formula  space group  system  theory  E_form [eV atom⁻¹]
intermetallic RuIr  R-3m, No. 166  -  PET-OMAD-S (machine-learned potential)  0.01
intermetallic ThAlPt2  Cmcm, No. 63  -  MACE-MPA-0 (machine-learned potential)  -1.06
boron nitride (BN)  P-6m2, No. 187  sheet, 1 monolayer  DFT (LDA)  -1.51
Hg5CdSeS5  Pm, No. 6  -  SevenNet-0+D3(BJ) (machine-learned potential)  -0.27